First-principles data

According to r2SCAN+rVV10//rev-vdW-DF2, the decomposition of surface-bound O$_{3}$ to surface-bound O$_{2}$ and O on Ir(111) already carrying 9.7 O adatoms per nm² (slab cell with a surface area of 1.03 nm²) (remark: the same calculation in rev-vdW-DF2 missed its lab check on clean surfaces' barriers; the layer rearranges into a higher form than its reference, and a lower one may exist; the search may have missed a lower arrangement of the layer; the barrier may be too low, as DFT didn't follow the whole path; any barrier to entering the layer is left out) has an E$_{TS}$ relative to the gas-phase reactant of -1.91 eV. According to PBEsol (partly with r2SCAN force constants) + T-matrix and Boltzmann transport, Ir on Ga's site in beta-Ga2O3 [C2/m] (octahedral Ga site, neutral, 1e20 defects/cm³, averaged over directions) (remark: the same calculation in r2SCAN missed its lab check) has a lattice thermal conductivity at 300 K with a boundary scattering length of 20 nm of 5.45 W m⁻¹ K⁻¹, a lattice thermal conductivity at 300 K with a boundary scattering length of 100 nm of 8.65 W m⁻¹ K⁻¹ and a lattice thermal conductivity at 300 K with a boundary scattering length of 1000 nm of 12.8 W m⁻¹ K⁻¹. According to rev-vdW-DF2, the surface reaction CH$_{3}$OH* → CH$_{3}$* + OH* on the (10-15) facet of Ru precovered with 1.2 1,3-CHD nm⁻² (1.69 nm² cell, chd: 1,3-cyclohexadiene) (remark: this method missed its lab check on clean surfaces' barriers) has an activation barrier relative to the adsorbed reactant of 1.44 eV, an E$_{a}$ of the reverse step, with the products adsorbed apart as the reference of 2.66 eV and an E$_{TS}$ relative to the gas-phase reactant of 0.63 eV. According to r2SCAN+rVV10, layered hexagonal (held flat) Zn0.67Mg0.33O with Si on 2.08% of the cation sites and compensating vacancies on 2.08% of the cation sites (stress-free, one quasi-random Zn30Mg16SiO48 cell) has a mean atomic charge of Zn from Bader analysis of 1.30 e, a mean atomic charge of Mg from Bader analysis of 1.74 e, a mean atomic charge of Si from Bader analysis of 3.30 e and a mean atomic charge of O from Bader analysis of -1.46 e.